{"compound": "alpha-quartz SiO2", "space_group": "P3221", "system": "(0001) surface, 7.3 Å film", "method": "SevenNet-0 (machine-learned potential)", "surface energy σ [J/m^2]": 2.21, "measured": "SiO2 (quartz, P3121): mean surface energy = 0.78 J/m² (powder)"}
{"compound": "PdAg2", "space_group": "C2/m", "system": "(100) surface, 12.7 Å film", "method": "MACE-MPA-0 (machine-learned potential)", "surface energy σ [J/m^2]": 1.15}
{"compound": "SnSb", "space_group": "I-4m2", "system": "(100) surface, 11.9 Å film", "method": "PBEsol", "surface energy σ [J/m^2]": 0.39}
{"compound": "L10 NiFe", "system": "(101) surface, 8.2 Å film", "method": "PBEsol", "remark": "doubtful: it includes the strain energy of another functional's geometry", "surface energy σ [J/m^2]": 2.51}
{"compound": "ZrTiSi4", "space_group": "F222", "system": "(110) surface, 8.5 Å film", "method": "PBEsol", "surface energy σ [J/m^2]": 2.26}
{"compound": "rock-salt HfN", "space_group": "Fm-3m", "system": "(001) surface, 11.3 Å film", "method": "r2SCAN", "remark": "doubtful: it includes the strain energy of another functional's geometry", "surface energy σ [J/m^2]": 1.69}
{"compound": "baddeleyite-type TiO2", "system": "(001) surface, 10.0 Å film", "method": "LDA", "remark": "doubtful: it includes the strain energy of another functional's geometry", "surface energy σ [J/m^2]": 1.50, "measured": "TiO2 (rutile, P42/mnm): mean surface energy = 2.2 J/m² (calorimetry)"}
{"compound": "PbZrS3", "space_group": "Pnma", "system": "(010) surface, 7.4 Å film", "method": "PBEsol", "remark": "doubtful: it includes the strain energy of another functional's geometry", "surface energy σ [J/m^2]": 0.58}
{"compound": "fcc Co", "system": "(001) surface, 8.7 Å film", "method": "WC", "remark": "doubtful: it includes the strain energy of another functional's geometry", "surface energy σ [J/m^2]": 2.92, "measured": "Co (Fm-3m): mean surface energy = 2.282 J/m² (high temperature, near melting point)"}
{"compound": "CdZnO2", "space_group": "P3m1", "system": "(11-20) surface, 13.5 Å film", "method": "PBEsol", "surface energy σ [J/m^2]": 0.71}
{"compound": "ZnTe", "space_group": "F-43m", "system": "(110) surface, 10.9 Å film", "method": "PBE", "surface energy σ [J/m^2]": 0.25, "measured": "surface energy = 0.56 J/m² ((110) face, fracture energy, fracture experiments)"}
{"compound": "AuInTe2", "space_group": "P3m1", "system": "(11-20) surface, 6.9 Å film", "method": "LDA", "remark": "doubtful: it includes the strain energy of another functional's geometry", "surface energy σ [J/m^2]": 0.29}
{"compound": "CrB-type NbB", "system": "(001) surface, 4.8 Å film", "method": "PBE", "surface energy σ [J/m^2]": 3.26}
{"compound": "TiGeSi", "space_group": "F222", "system": "(110) surface, 4.3 Å film", "method": "LDA", "remark": "doubtful: it includes the strain energy of another functional's geometry", "surface energy σ [J/m^2]": 1.98}
{"compound": "Al2NP", "space_group": "P-4m2", "system": "(100) surface, 12.4 Å film", "method": "PBE", "surface energy σ [J/m^2]": 0.82}
{"compound": "Mg3ZnO4", "space_group": "P4/mmm", "system": "(110) surface, 10.6 Å film", "method": "PBE+D3(BJ)", "remark": "doubtful: it includes the strain energy of another functional's geometry", "surface energy σ [J/m^2]": 1.29}
{"compound": "Nb2As3P", "space_group": "Cm", "system": "(010) surface, 8.3 Å film", "method": "PBEsol", "surface energy σ [J/m^2]": 1.84}
{"compound": "B2 FeRh", "space_group": "Pm-3m", "system": "(110) surface, 17.0 Å film", "method": "optB88-vdW", "remark": "doubtful: it includes the strain energy of another functional's geometry", "surface energy σ [J/m^2]": 2.20}
{"compound": "PbCdSeTe", "space_group": "R3m", "system": "(11-20) surface, 8.7 Å film", "method": "WC", "remark": "doubtful: it includes the strain energy of another functional's geometry", "surface energy σ [J/m^2]": 0.29}
{"compound": "NiAs-type MgTe", "space_group": "P63/mmc", "system": "(10-10) surface, 7.2 Å film", "method": "r2SCAN", "surface energy σ [J/m^2]": 0.44}
{"compound": "Sr2TiSnO6", "space_group": "I4/m", "system": "(100) surface, 5.6 Å film", "method": "PBEsol", "surface energy σ [J/m^2]": 0.97}
{"compound": "InN", "system": "(11-20) surface, 8.8 Å film", "method": "PET-MAD-S 1.6 (machine-learned potential)", "surface energy σ [J/m^2]": 1.48}
{"compound": "ilmenite LiNbO3", "system": "(0001) surface, 18.9 Å film", "method": "r2SCAN", "surface energy σ [J/m^2]": 0.33}
{"compound": "Bi2Se", "space_group": "P-3m1", "system": "(10-10) surface, 7.2 Å film", "method": "PBEsol", "surface energy σ [J/m^2]": 0.43}
{"compound": "NbAs2", "space_group": "C2/m", "system": "(010) surface, 6.8 Å film", "method": "PBE", "surface energy σ [J/m^2]": 1.51}
{"compound": "BaAlSi", "space_group": "P-6m2", "system": "(11-20) surface, 4.3 Å film", "method": "PET-MAD-S 1.6 (machine-learned potential)", "surface energy σ [J/m^2]": 0.83}
{"compound": "PtNi3Al4", "space_group": "Cmmm", "system": "(100) surface, 8.7 Å film", "method": "PBEsol", "surface energy σ [J/m^2]": 2.36}
{"compound": "GeNiSi", "space_group": "F-43m", "system": "(110) surface, 4.0 Å film", "method": "PET-OMat-S (machine-learned potential)", "surface energy σ [J/m^2]": 0.96}
{"compound": "La2Ni2In", "space_group": "P4/mbm", "system": "(100) surface, 11.3 Å film", "method": "PBEsol", "surface energy σ [J/m^2]": 1.21}
{"compound": "Ru2GaP", "space_group": "P21", "system": "(100) surface, 4.8 Å film", "method": "PET-OMAD-S (machine-learned potential)", "surface energy σ [J/m^2]": 1.59}
{"compound": "SrSc2HfGe2", "space_group": "I4mm", "system": "(100) surface, 8.5 Å film", "method": "PBE", "surface energy σ [J/m^2]": 0.83}
{"compound": "β-Si3N4", "space_group": "P6_3/m", "system": "(0001) surface, 5.8 Å film", "method": "RPBE", "remark": "doubtful: it includes the strain energy of another functional's geometry", "surface energy σ [J/m^2]": 2.39, "measured": "Si3N4 (phase not stated): mean surface energy = 1.8 J/m² (clean powder)"}